Computed values

crystal, space group, case, theory, result
La2Ni3Ga2, P21/m, "neutral La-site vacancy (VLa) (12-fold site), calculated in a cell of 28 atoms", r²SCAN, mean outward relaxation of the nearest neighbours around the defect -0.143 Å; greatest distance moved by any host atom 0.191 Å
MnHfSb2, P-3m1, "(10-10) slab, 6.9 Å thick film", HSE12, DOS within ~0.2 eV of EF 0.324 states/eV per atom; DOS spin polarization near EF 11.68 %; maximum site-projected spin moment 4.297 Bohr magnetons
CaZrSiGeO7, P1, -, MACE-MPA-0 (machine-learned potential), Voigt–Reuss–Hill shear modulus 55.46 GPa; Young's modulus (Voigt–Reuss–Hill average) 145.4 GPa; max. Γ phonon freq. (computed cell) 891.0 cm-1; Poisson's ratio νH in the Hill approximation 0.311; longitudinal acoustic velocity (polycrystalline average) 7.231 km/s; aggregate shear-wave velocity VS 3.790 km/s
TiTa2, I4/mmm, "(110) slab, 7.0 Å thick film", vdW-DF-C09, DOS within ~0.2 eV of EF 1.610 states/eV per atom